Calculated properties

[DFT-r2SCAN] ζ-Nb2O5, F at an interstitial site (remark: the guest may have taken a host atom's site): minimum F–Nb interatomic distance in charge state +4 = 2.04 angstrom, minimum F–Nb interatomic distance in charge state +3 = 2.05 angstrom, minimum F–Nb interatomic distance in charge state +2 = 2.06 angstrom, minimum F–Nb interatomic distance in charge state +1 = 2.04 angstrom